First-principles data

r²SCAN+U+rVV10 run on CuMnO2 (C2/m) finished: heat of formation = -1.5 eV/atom
r²SCAN+rVV10 run on CsSb5Te8 (C2/m), (20-1) surface finished: γ_surf = 0.2 J/m2
diffusion Monte Carlo on cohesion (with LDA's fixed nodes, against r²SCAN) run on BaSrMgSi2O7 (P21) finished: DMC correction to E_coh = -0.01 eV/atom
r2SCAN run on (221)-oriented Mn₅Fe₃ surface (Cmmm, #65) finished: WF = 4.7 eV
r²SCAN+rVV10 run on SrPdSb (P6̄m2, #187) finished: cell volume per atom = 27 Å³ per atom
r²SCAN+rVV10 run on chalcopyrite magnesium silicon diphosphide finished: density = 2.29 g/cc, energy above the lowest-energy combination of other phases = -78 meV atom⁻¹, cohesion energy = 3.95 eV/atom; vs observed: density 2.296 g/cm³ (chalcopyrite, X-ray)
r2SCAN run on Sr₂CuSi (P2₁/m, #11) finished: density = 3.80 g/cc, energy above the lowest-energy combination of other phases = 53 meV atom⁻¹, cohesion energy = 3.34 eV/atom, DOS at the Fermi level = 0.34 per eV per atom
r2SCAN run on Ti₃Rh₂Al (Fd3̄m, #227) finished: density = 6.68 g/cc, cohesion energy = 5.48 eV/atom, DOS at the Fermi level = 0.709 per eV per atom
r²SCAN+rVV10 run on SbI (C2/m), (100) surface finished: IP = 5.5 eV
r2SCAN run on (100)-oriented Ba₂Ru₂O₇ surface (Ima2, #46) finished: γ_surf = 0.8 J/m2
the RPA on formation and cohesion (on r²SCAN's orbitals) run on Hf₄AlC₃ (P6₃/mmc, #194) finished: cohesive energy E_coh from ACFDT-RPA = 7.16 eV/atom, ΔEf^RPA = -0.92 eV/atom
r2SCAN run on CaFe2O4-type BaGd₂O₄ finished: heat of formation = -3.5 eV/atom